rev-vdW-DF2 predicts that the band of the bend of OH bonded to Si (the highest in wavenumber of 6 such; one mode per cell) at the reacting site before the step Si-O-H* + HfCl4 → Si-O-HfCl3* + HCl (earlier: SiCl4 binds at O-H and loses Cl as HCl, then H2O replaces the grafted group's Cl with OH, releasing HCl (three times)) on α-cristobalite SiO2(101) surface with 4.9 single silanol groups per nm² (simulation cell of 1.6 nm²) (remark: not checked against measurements) has an infrared intensity per cell for polarization perpendicular to the surface of 8.6 km/mol.
rev-vdW-DF2 gives the band of the twist of SiH2 bonded to C and Si (mixed with the rock of CH3 bonded to Si; bend of SiH bonded to three Si; one mode per cell) at the reacting site after the step SiH3CH3(g) → SiH2CH3* + H* (at two bonded surface atoms (bare Si and bare Si)) on otherwise H-covered Si(110) (1.3 nm² cell) (remark: not checked against measurements; the product may have lower forms) an infrared intensity per cell for polarization perpendicular to the surface of 1.4 km/mol.
rev-vdW-DF2 predicts that the band of the C-H stretch of CH bonded to two C and Mo (one mode per cell) at the reacting site after the step RuCp2 → Ru(C5H5)* + C5H5* on adsorbate-free Mo(110) (simulation cell of 1.1 nm²) (remark: not checked against measurements; the product may have lower forms) has an infrared intensity per cell for polarization perpendicular to the surface of 0.1 km/mol.
r2SCAN+rVV10 gives the band of the C-H stretch of CH2 bonded to C and two Ru (the higher in wavenumber of 2 such; one mode per cell) at the reacting site after the step ZnEt2 → ZnEt* + Et* on Ru(0001), with a quarter layer of O in hcp hollows (2×2) (1.0 nm² cell) (remark: not checked against measurements; the product may have lower forms) an infrared intensity per cell for polarization perpendicular to the surface of 1.0 km/mol.